Calculations on the band of the Si-O stretch of OH bonded to Hf and Si (mixed with the motion of the slab's own bonds; one mode per cell) at the reacting site before the step O-HfCl3* + N2H4 → O-HfCl2(NHNH2)* + HCl (earlier: HfCl4 binds at O-H and loses Cl as HCl) on (101) surface of α-cristobalite SiO2 with 4.9 Q³ silanols/nm² (cell covering 1.6 square nanometres) with DFT (PBEsol) (remark: not checked against measurements; less sure, as it couples to atoms that were held; rough, from few k-points) yield an infrared intensity (per cell, summed over both in-plane directions) of 320 km/mol.
With rev-vdW-DF2, we obtain for the band of the antisymmetric N-H stretch of NH2 bonded to Si (one mode per cell) at the reacting site after the step NH3(g) → NH2* + H* (at the two atoms of one dimer (bare Si and bare Si)) on clean Si(001)-(2×1) surface (cell covering 2.4 square nanometres) (remark: not checked against measurements; the product may have lower forms) an infrared intensity (per cell, field normal to the surface) of 0.0 km/mol.